DFT results

NaScGeO4 in I-4, tetragonal
functional: SCAN+rVV10
heat of formation: -2.53 eV per atom

H2InI2Br3 in P1
functional: r²SCAN+D3(BJ)
heat of formation: -0.65 eV per atom

BeZn3S4 in I-42m, tetragonal
functional: PET-OMat-S (machine-learned potential)
heat of formation: -0.87 eV per atom

Rb2CaPbO4 in P2/m
functional: DFT (PBEsol)
heat of formation: -1.69 eV per atom

cesium bisulfide (CsHS) in P2_1/m, monoclinic
functional: DFT-LDA
remark: doubtful: it includes the strain energy of another functional's geometry
heat of formation: -0.89 eV per atom
measured: CsHS (Pm-3m): formation enthalpy -263.2 kJ/mol

RaPdI6 in R-3m
functional: DFT (PBEsol)
heat of formation: -0.95 eV per atom

BaSrPtGe in R3m
functional: WC
heat of formation: -0.70 eV per atom

Ag2ZrF6 in P-31m, trigonal
functional: MS0
heat of formation: -2.53 eV per atom

Ag2Sn3 in P-3m1, trigonal
functional: vdW-DF2
heat of formation: 0.12 eV per atom

BaScSi in P4/nmm, tetragonal
functional: revTPSS
heat of formation: -0.54 eV per atom

Ti2WAu in Ama2, orthorhombic
functional: DFT (PBEsol)
heat of formation: -0.23 eV per atom

WCoCuAl in P4mm, tetragonal
functional: RPA@r²SCAN
remark: doubtful: it includes the strain energy of another functional's geometry
heat of formation: 0.10 eV per atom